| Formula | Symmetry | System | Method | Remark | Result |
|---|---|---|---|---|---|
| aqueous conversion of [VCl5(H2O)]⁻ (octahedral, doublet) to [VCl5]⁻ (trigonal bipyramidal, doublet) | - | mass-balanced with liquid-phase water | PBE0-D3(BJ)/SMD//B3LYP-D4 with no outer waters | not checked against measurements | ΔG°(25 °C) 2.1 kJ/mol |
| anatase-based superlattice with TiO₂ and HfO₂ layers parallel to the (001) plane | - | 2/1 SL, zero-stress cell, C2/c, axes of ideal anatase ordered a ≤ b, single domain at 0 K, mechanically clamped | r2SCAN+rVV10 with PBEsol's Born charges and ε∞ | this method missed its lab check | minimum principal static relative permittivity 18.4; middle eigenvalue of ε_static 44.6; largest principal component of the total (electronic + ionic) static dielectric tensor 50.0 |
| monoclinic ZrO₂ | - | gallium–nitrogen defect pair (Ga_Zr–N_O), charge +1, spin 1/2, on the O site with 3 Zr at a mean 2.09 Å, about C1 symmetry, nucleus: O with 3 Zr at 2.11 to 2.22 Å, 2.73 Å from the atom with the most spin | r2SCAN on HSE06 geometries | this charge is never the stable one | electric quadrupole interaction constant eQV_zz/h of O-17 -0.30 MHz; spin-up minus spin-down electron count in the atom's Voronoi cell 0.023 electrons |
| α-cristobalite SiO2(101) with 4.9 single silanols per nm² | - | reaction O-AlMe(OH)* + H2O → O-Al(OH)2* + CH4 (co-reactant's ligand exchange; following O-H* + AlMe3 → O-AlMe2* + CH4 and then O-AlMe2* + H2O → O-AlMe(OH)* + CH4; the grafted Al is bonded to one O and one OH of the surface), 1.63 nm² cell | r2SCAN+rVV10 | - | TS bond length of the new Al-O bond 1.83 Å; TS bond length of the new H-O bond 1.50 Å; TS bond length of the new H-C bond 1.35 Å; interatomic O-H distance at the TS for the shorter of two bonds that break 1.04 Å; interatomic O-H distance at the TS for the longer of two bonds that break 1.30 Å; TS bond length of the scissile Al-C bond 2.05 Å |
| amorphous InGaZnO_x (In/Ga/Zn molar ratio 3/1/2) | - | O atom (bonded to 1 In, 1 Ga and 2 Zn; 3.71 Å from the defect) at interstitial H (charge -1; as a hydroxyl; nearest metals Ga at 2.4 Å, Ga at 2.5 Å, In at 2.6 Å, In at 2.7 Å and Zn at 3.2 Å) | r²SCAN | not checked against measurements; a learned potential made the glass; it may ionize in a larger cell; metals trap two of the electrons, and in HSE06 such forms are almost never as stable as charge +1; without the cell's charged background, about 0.2 eV higher per unit of positive charge; with the core hole its sign may differ | initial-state O 1s core-level shift (CLS) from the mean O binding energy in the defect-free film 0.70 eV; initial-state O 1s core-level shift (CLS) from the same atom's binding energy in the pristine structure -0.04 eV |
| the reaction HCOOH* → CHOH* + O* on Mo(110) precovered with 10.7 CO per nm² | - | 1.12 nm² cell | harmonic transition-state theory on rev-vdW-DF2 | this method missed its lab check on clean surfaces' barriers | log10 of the rate constant of the forward reaction in s⁻¹ at 200 °C 5.2; log10 of the rate constant of the forward reaction in s⁻¹ at 300 °C 6.5; log10 of the rate constant of the forward reaction in s⁻¹ at 400 °C 7.4; 300 °C reverse rate constant per site at unit coverages, log10(k/s⁻¹) 1.0 |
| the reaction Al(N(CH3)2)(Cp)* → Al(Cp)* + N(CH3)2* on Al/Co-terminated CoAl(110) | - | - | harmonic transition-state theory on rev-vdW-DF2 | this method missed its lab check on barriers; an adsorbate's ring lies on the surface, and has nearly left its metal | log10 of the rate constant of the forward reaction in s⁻¹ at 200 °C 0.6; log10 of the rate constant of the forward reaction in s⁻¹ at 300 °C 2.9; log10 of the rate constant of the forward reaction in s⁻¹ at 400 °C 4.5 |
| Mn-substituted ZnO (P63mc, Zn-site dopant fraction 6.25%, dopant concentration 2.6×10²¹ cm⁻³) | - | periodic dopants in the neutral charge state, lattice vectors of the r2SCAN-relaxed undoped host, spin-orbit effects omitted | TASK on r2SCAN geometries | not checked against measurements | shift of the conduction band minimum on doping, referenced to the host atomic cores 0.071 eV; unfolded spectral weight of the conduction band minimum 98 %; CBM weight on Mn 2.1 %; CB edge exchange splitting (minority spin minus majority spin) 0.150 eV |
| aqueous cleavage of the Si-H bond of SiH(CH3)2-H (a cluster model of hydrogen-rich SiC or SiCO) by F⁻ | - | extra explicit waters: 3, etchant: 1 M, mechanism: associative | ωB97M-V/SMD//B3LYP-D4 | this method missed its lab check; the change with temperature is unreliable | activation free energy at 80 °C (largest rise from the reactants or any earlier minimum) 110.6 kJ/mol; log10(k_Eyring/s⁻¹) per bond at 80 °C with 1 mol/L etchant -3.5 |
| β-Si₃N₄(0001) (6.0 OH/nm², 6.0 NH/nm²) after uptake of 2.7 HCl/nm² | - | removal of one surface atom as SiCl4(g), surface unit cell of 1.50 nm² | rev-vdW-DF2//r2SCAN+rVV10 | not checked against measurements; a rebuilt layer, which a real surface needn't reach; an upper bound; the starting surface has a lower form | energy of removal at the most favourable site found, using surface ligands where any are needed 4.62 eV |
| anatase TiO2 | I41/amd | Co on Ti's site, net spin 3 μB at charge +2 and 2 μB at charge +1, in a metastable form at charge +2 | DD-r2SCAN | the same atoms are lower as another defect | mass-weighted structural difference ΔQ = (Σ mi ΔR_i²)^½ between charge states +2 and +1 2.29 amu^½ Å; maximum atomic displacement between charge states +2 and +1 0.18 Å |
| gas-phase abstraction Ru(cymene)(chd) + CH3 → Ru(cyclo[CH2CHCHCHCHCH])(cymene) + CH4 | - | chd: 1,3-cyclohexadiene, cymene: p-cymene | PW6B95-D3(BJ)//ωB97X-D3(BJ) | the same calculation in ωB97M-V missed its lab check on transition metals' reaction enthalpies | enthalpy of reaction at 298 K -91.0 kJ/mol |
| monolayer ZrSe2 on a polar monolayer of CuBiP2Se6 | - | √3×√3 on 1×1 cells, rotated by 30°, the polar layer strained to fit, the polar layer's dipole away from ZrSe2, which lies on its side without the Cu | HSE06-D3(BJ) on r2SCAN+rVV10 geometries | not checked against measurements | electrostatic potential jump across the slab, top minus bottom vacuum -0.352 V |
| tetragonal rutile SnO₂ | - | nitrogen–nitrogen defect pair (N_O–N_O), charge -1, spin 1/2, about Cs symmetry, nucleus: Sn with 5 O at 2.05 to 2.08 Å and 1 N at 2.11 Å, 2.11 Å from the atom with the most spin, mean of 2 alike | DD-PBE0 on HSE06 geometries | the isotropic part lacks core polarization | isotropic ¹¹⁹Sn hyperfine coupling constant A_iso 338 MHz; A_dip(¹¹⁹Sn) (A∥ = A_iso + 2A_dip) 9.73 MHz |
| amorphous In-Ga oxide (In:Ga = 1:5) | - | O atom (bonded to 1 In and 2 Ga; 2.85 Å from the defect) (the lower in coupling of 2 such) at an O vacancy holding two H (charge +2; as one H on metal and a hydroxyl; the missing O was bonded to 3 Ga; nearest metals Ga at 1.9 Å, Ga at 1.9 Å, Ga at 3.1 Å, Ga at 3.8 Å and Ga at 3.9 Å) | r²SCAN | such values missed their lab check; a learned potential made the glass | ¹⁷O quadrupole coupling constant (C_Q) 4.84 MHz; asymmetry parameter of the nuclear quadrupole interaction 0.85 |
| reaction Ru(cymene)(tmm)* + O* → Ru(cymene)* + CH2C(CH2)CH2O* on Ru(0001) precovered with 5.0 O per nm² | - | 1.59 nm² cell, cymene: p-cymene, tmm: trimethylenemethane | harmonic transition-state theory on optB88-vdW//rev-vdW-DF2 | the same calculation in rev-vdW-DF2 missed its lab check on clean surfaces' barriers; a lower minimum lies just before the saddle; DFT didn't follow the whole path; may be too fast, as any rise to the separated fragments isn't counted | 200 °C forward rate constant per site at unit coverages, log10(k/s⁻¹) 12.8; 300 °C forward rate constant per site at unit coverages, log10(k/s⁻¹) 12.8; 400 °C forward rate constant per site at unit coverages, log10(k/s⁻¹) 12.9 |
| surface-fluorinated (1̄11)-oriented monoclinic HfO₂ (fluorine areal density 18.3 nm⁻²) | - | surface Hf atom (bonded to 4 F and 4 O; 2.2 Å below the adsorbate-free surface's top heavy atom) beside intact adsorbed NH3, coverage = 0.76/nm2 | r2SCAN ΔSCF on r2SCAN+rVV10 geometries | its lab check passed, but had no case like this; the surface is metastable, as it has a lower form; its calibration, in a metal, may not carry over; a bond of the surface opens; less sure for a transition metal in a compound | Hf 4f7/2 core ionization energy (relative to the vacuum level of the surface with no adsorbate, calibrated using one experimental peak) 24.88 eV |
| Ga dangling bond with N_3 back-bonding and an added Cl, near the SiO₂/Al₀.₂₅Ga₀.₇₅N interface on the polar faces | - | in the Al₀.₂₅Ga₀.₇₅N layer, 0.5 Å from its metal-polar (0001) boundary with SiO₂ (interface 1) | HSE | one site in one model; shallow levels aren't counted; a lower structure may be missing; the passivant also bonds to other atoms | q (E_VBM ≤ EF ≤ E_CBM, Al₀.₂₅Ga₀.₇₅N) 0.00 e |
| aqueous conversion of [Hf(C4H3O6)(H2O)5]⁺ (dodecahedral, singlet, ligand bound by 1 alcohol O and 2 carboxyl O, protonated at alcohol O) to [Hf(C4H3O6)(H2O)4]⁺ (capped octahedral, singlet, ligand bound by 1 alcohol O and 2 carboxyl O, protonated at alcohol O) | - | balanced by liquid water; ligand, in any protonation state: L-tartrate | LC-ωPBE-D3(BJ)/SMD//B3LYP-D4 with no outer waters | not checked against measurements | ΔG°(25 °C) -2.0 kJ/mol |
| beta-Ga₂O₃ | - | hafnium–zinc defect pair (Hf_Ga–Zn_Ga), q = 0, 6-fold coordinated Ga site, host Ga–O bond lengths 1.94–2.07 Å | r²SCAN | such values missed their lab check | initial-state O 1s BE shift vs. pristine bulk (one atom, 3.3 Å from defect center) -0.48 eV; oxygen 1s initial-state core-level shift (CLS) in binding energy with respect to the pristine crystal, for the one atom with the lower value among 2 inequivalent types 3.4 Å from the center of the defect -0.37 eV; O 1s BE(defective) − BE(pristine), initial state only, single atom, higher-valued of 2 kinds of site at 3.4 Å from the defect centre 0.24 eV; initial-state O 1s BE shift vs. pristine bulk (one atom, 3.5 Å from defect center) 0.06 eV |
| a-InZnO (In:Zn = 5:1) | - | O atom (bonded to 4 In; 3.40 Å from the defect) at an O vacancy holding one H (charge +1; as H on metal; the missing O was bonded to 4 In; nearest metals In at 2.1 Å, In at 2.2 Å, In at 2.2 Å, In at 2.4 Å and In at 3.8 Å) | LAK on r2SCAN geometries | such values missed their lab check; a learned potential made the glass; includes a lasting rearrangement of the glass | ¹⁷O quadrupole coupling constant (C_Q) 2.45 MHz |
| shorted HfO₂-based FeCAP (Pca21 phase, (111) orientation) with Au(111) electrodes | - | 6 cation planes thick, fcc Au strained to fit the film, abrupt single-domain model, polarization counted from cubic fluorite, at the interface that the polarization points toward | r2SCAN+rVV10 | not checked against measurements; the electrode is strained by up to 7.7%; an electrode reconstructed | O(film)–Au(electrode) contacts per unit interface area 2.2 per nm²; d_min(O_film–Au_electrode) 2.38 Å; average contact length d_avg from oxygen in the film to gold in the electrode 2.38 Å; Hf(film)–Au(electrode) contacts per unit interface area 13.4 per nm²; d_min(Hf_film–Au_electrode) 3.04 Å; average contact length d_avg from hafnium in the film to gold in the electrode 3.32 Å |
| Ta3N5 | Cmcm | Pb on Ta's site, on the 8f site with 6 N neighbours at a mean 2.09 Å, with chemical potentials relative to the elements of 0 eV for Pb and -1.68 eV for Ta | r2SCAN with HSE06 band edges | not checked against measurements | defect formation energy at the valence band maximum (q = +3) 3.43 eV; defect formation energy at the valence band maximum (q = +2) 4.75 eV; defect formation energy at the valence band maximum (q = -1) 7.25 eV; defect formation energy at the valence band maximum (q = -2) 9.46 eV; defect formation energy at the valence band maximum (q = -3) 11.51 eV; midgap formation energy 6.12 eV |
| a-C:H with 36 at.% H (modeled as C₉₆H₅₄) | - | reaction C-C + HBr → C-Br + H-C of one molecule with one C-C bond, at one 1.58 Å bond picked for a low transition state, with the attacked C bonded to 4 C, and the leaving C to 1 H and 2 C at angles of 110° and 125° to the bond | r2SCAN+rVV10 | the glass is a bond-switching model; the molecule is no longer intact at the start | computed HOMO–LUMO gap of the reactant-complex cell at Γ 0.92 eV |
| Al(C2H5)2(acac) adsorbed on Al/Cu-terminated η2-CuAl(001) (axes b < c < a) | - | acac: acetylacetonate | rev-vdW-DF2 | this method missed its lab check on binding energies | harmonic free energy of adsorption at 10 Pa and 200 °C -0.67 eV; harmonic free energy of adsorption at 10 Pa and 300 °C -0.32 eV; harmonic free energy of adsorption at 10 Pa and 400 °C 0.01 eV |
| gas-phase dissociative ionization e⁻ + In(iPr)2 → In(iPr)⁺ + iPr + 2 e⁻ | - | - | CCSD(T)//ωB97X-D3(BJ) | not checked against measurements | 0 K thermochemical threshold energy 7.48 eV |
| a bilayer of GaSe-type GaInS2 (S-In-Ga-S from the bottom) on PtSe2 in AbC AccA stacking | - | sites lettered from the bottom, anions in capitals, strained to a common lattice | rev-vdW-DF2 with spin-orbit coupling | not checked against measurements | valence band edge Ev relative to the upper vacuum level (at fractional position 0.28 along the line from Γ to K) -5.270 eV; VBM weight on layer 1 from the bottom 84 %; VBM weight on layer 2 from the bottom 16 %; Γ-valley conduction band edge Ec relative to the vacuum level on the upper side -4.373 eV; fraction of the CBM probability density in layer 1 from the bottom 8 %; fraction of the CBM probability density in layer 2 from the bottom 92 % |
| gas-phase conversion of WHCl₄ to WH₂Cl₃ via protonolysis by H₂ with release of HCl | - | - | PW6B95-D3(BJ)//ωB97X-D3(BJ) | the same calculation in ωB97M-V missed its lab check on transition metals' reaction enthalpies; a structure keeps a stray imaginary mode; strong spin-orbit coupling is left out | enthalpy of reaction at 298 K 72.2 kJ/mol |
| KTaO₃ (perovskite, 8 f.u. cell, 4 Nb in place of Ta) | - | 1 SQS, stress = 0, SG Cc, pseudocubic a ≤ b ≤ c | GGA-PBEsol | not checked against measurements; the cell is polar, so this may be a frozen ferroelectric's response; the soft mode is very sensitive to the pseudopotentials; includes local shifts around the defects | ionic contribution to the polarization based on formal charges 15.3 μC cm⁻² |
| O1 Zn1 | - | oxygen-site phosphorus (P_O), charge 0, Cs symmetry, local vibrational mode: the highest of 3, in a phonon gap | r²SCAN | may depend on the cell's size and k-points | kinetic energy distribution (KED) fraction for the P atom in the defect 0.66; kinetic energy fraction of the mode localised on the largest contributor of the 3 Zn neighbours at 2.25 Å from the defect P 0.10; 2nd highest kinetic energy distribution (KED) fraction among the 3 zinc atoms 2.25 Å from the defect's phosphorus 0.07; 3rd highest kinetic energy distribution (KED) fraction among the 3 zinc atoms 2.25 Å from the defect's phosphorus 0.05; fraction of the mode's kinetic energy on a Zn atom 2.26 Å from the defect's P atom 0.02; inclination to the c axis of the motion of the phosphorus atom in the defect 69 degrees |
| Ni(CO)₄ adsorbed at 4.8 I nm⁻² precoverage on the Ni-terminated δ-Ni₂Si(100) surface (axes b<a<c) | - | 1.05 nm² surface supercell | RPBE//rev-vdW-DF2 | the same calculation in rev-vdW-DF2 missed its lab check on clean surfaces; the layer rearranges into a higher form than its reference, and a lower one may exist; it may split as it lands; an adsorbed state may be short-lived | change in adsorbate binding energy from the clean surface (positive = weakened, negative = strengthened) 1.32 eV |
| a-GaZnO (Ga:Zn = 2:1) | - | O atom (neighbours Ga at 1.86 Å (which has 4 O), Ga at 1.90 Å (5 O), Ga at 2.04 Å (5 O); 3.81 Å from the defect) at an O vacancy (charge 0; the missing O was bonded to 3 Ga; nearest metals Ga at 1.4 Å, Ga at 1.6 Å, Ga at 2.3 Å, Zn at 3.2 Å and Ga at 3.3 Å), 1 eV broadening, energies calibrated against the measured ZnO peak | r2SCAN with half a core hole | such values missed their lab check; a learned potential made the glass | O K-edge absorption threshold (taken at a cross-section of 0.25 Mb) 532.48 eV; O K-edge XAS intensity-weighted average energy (IWAE, 528–548 eV) 539.15 eV; E_peak (O K-edge XAS, peak 1 of 4) 535.2 eV; energy position of oxygen K-edge XANES peak 2 of 4 537.0 eV; energy position of peak 3 of 4 in the O K-edge absorption spectrum 541.1 eV; 4th peak energy in O K-XANES (of 4 peaks) 545.3 eV |